DFT results

formula & space group & theory & result \\
\hline
Ba2AlMoO6 & I4/mmm & HSE & calculated least direct gap 1.39 eV \\
tetragonal AlNi4La2Ge3 & P-4m2 & r²SCAN & electrons per atom (filled shells, La 5d) 2.3; band centre from the Fermi level (filled shells, La 5d) -2.67 eV; electrons per atom (filled shells, La 4f) 0.2; band centre from the Fermi level (filled shells, La 4f) -1.83 eV; electrons per atom (filled shells, Ni 3d) 8.9; band centre from the Fermi level (filled shells, Ni 3d) -1.94 eV \\